DFT results

FeLiO8S2 (space group No. 12), P = 6 GPa by PBE+U => magnetic moment 0.42 μ_B/atom
CoRu5 (space group No. 164) by GGA-PBEsol => magnetic moment 0.17 μ_B/atom
B2 iron rhodium (space group No. 221) by WC => magnetic moment 2.08 μ_B/atom [experimental value: saturation moment per atom = 1.85 μB (CsCl-type, polycrystal, 52.0 at.% Rh; high-temperature ferromagnetic phase, extrapolated to 0 K, magnetization)]
barium iron tantalate (space group No. 123) by GGA-PBEsol => magnetic moment 0.42 μ_B/atom
ErZn5 (space group P6/mmm) by r2SCAN meta-GGA => magnetic moment 0.47 μ_B/atom
NiO4PbRb (space group No. 62) by r2SCAN meta-GGA => magnetic moment 0.00 μ_B/atom
LiNa2O6Os2 (space group No. 148) by GGA-PBE => magnetic moment 0.07 μ_B/atom
RbGdMo2O8 (space group C2/c) by PBE+U => magnetic moment 0.58 μ_B/atom